compound  symmetry  system  theory  remark  result
Ta2SiGe  Pmm2  -  r2SCAN  -  D(E) averaged from about 0.4 eV below to about 0.4 eV above EF 0.351 states/eV per atom
GaAl5As4Sb2  P3m1  Zn substituting for Al (site 2 of 5), 1 in 20  HSE06  -  calculated E_gap (HOMO-LUMO) 0.000 eV
VPd2Zn  P4/mmm  (1 1 0) slab, 7.7 Å thin film  r2SCAN  -  calculated band gap 0.00 eV
Ta6Cr5Mn  Immm  (0 0 1) slab, 19.4 Å thin film  SevenNet-0 (machine-learned potential)  -  γ_surf 3.02 J/m^2
ScZrGa4  Imm2  (0 1 0) slab, 6.6 Å thin film  PBEsol  -  WF 4.38 eV
Zr2PtGe  P21/m  (1 0 0) slab, 10.2 Å thin film  HSE06  -  D(E) averaged from about 0.2 eV below to about 0.2 eV above EF 0.471 states/eV per atom
NaPt3O4  Pm-3n  P-for-O substitution (P_O), site fraction 1/16  HSE06  doubtful: it includes the strain energy of another functional's geometry  substitution energy E_sub 2.46 eV
Zr4PtGa  I422  -  PET-OMat-S (machine-learned potential)  -  shear modulus (VRH average) 27.23 GPa; VRH-averaged elastic modulus E 75.41 GPa; elastic stiffness c11 149.3 GPa; elastic stiffness c12 99.31 GPa; elastic stiffness c13 84.84 GPa; elastic stiffness c33 147.5 GPa